{"compound": "surface step RhCl(CO)2* + AlCl2* → Rh(CO)2* + AlCl3* on the Al/Rh-terminated (110) face of RhAl", "method": "harmonic transition-state theory on optB88-vdW//rev-vdW-DF2", "remark": "the same calculation in rev-vdW-DF2 missed its lab check on barriers; close to its periodic image, so may depend on the cell's size; the saddle is only one stage's, and another may be higher; DFT didn't follow the whole path", "log10 k_fwd (s⁻¹ per site, unit coverages) at 200 °C": 13.0, "log10 k_fwd (s⁻¹ per site, unit coverages) at 300 °C": 12.8, "log10 k_fwd (s⁻¹ per site, unit coverages) at 400 °C": 12.6, "log10(k_rev/s⁻¹) at 300 °C, per site at unit coverages": 7.4}
{"compound": "a-InGaZnO (In:Ga:Zn = 1:1:4)", "system": "O atom (bonded to 4 Zn; 3.86 Å from the defect) at an O vacancy holding two H (charge 0; as two H on metals; the missing O was bonded to 1 Ga and 2 Zn; nearest metals Zn at 1.8 Å, Zn at 1.9 Å, Ga at 2.4 Å, Zn at 3.3 Å and Ga at 3.3 Å)", "method": "r²SCAN", "remark": "not checked against measurements; a learned potential made the glass; with the core hole its sign may differ", "initial-state O 1s core-level binding energy shift relative to the O average in the defect-free film [eV]": -0.38, "O 1s binding energy shift in the initial-state approximation, relative to the same atom without the defect [eV]": -0.02}
{"compound": "AlMe3 adsorbed on GaN(0001), with three F for every four top Ga atoms", "system": "molecular adsorbate, areal density 0.95 nm⁻²", "method": "r2SCAN+rVV10", "remark": "the slab has an unscreened polarization field; at best metastable, as a reacted form is lower in r2SCAN+rVV10; a bond of the surface opens", "shortest C-Ga bond length between adsorbate and surface [Å]": 2.04, "shortest Al-F bond length between adsorbate and surface [Å]": 1.74, "largest Al-C bond length change, adsorbed minus free molecule [Å]": 0.121, "largest C-H bond length change, adsorbed minus free molecule [Å]": 0.014}
{"compound": "[TiF5(OH)]²⁻ anion in water", "system": "geometry: octahedral, multiplicity: 1", "method": "ωB97M-V/SMD//B3LYP-D4 with no outer waters", "WBI_min(Ti–F)": 0.57, "Ti–F Wiberg bond index (highest value)": 0.63, "Wiberg bond index (WBI) between Ti and the hydroxo ligand": 0.76}